Simulation summary

PInO3 [Cmc2_1] by MACE-MPA-0+D3(BJ) (machine-learned potential) -> bulk modulus B_0 74 GPa
Y2Si3 [Imm2] by DFT-LDA -> heat of formation -0.70 eV/atom
2H-zinc sulfide, [0001]–[1-100] shear strain: +0.75% by HSE06 hybrid DFT -> computed electronic band gap 3.45 eV [experiment: unstrained ZnS (2H, P63mc): band gap = 3.91 eV (2 K, gap at Gamma)]
La2CdBaO5 [Immm] by DFT (PBEsol) (remark: without LO-TO splitting) -> ω_max(Γ) 756 cm⁻¹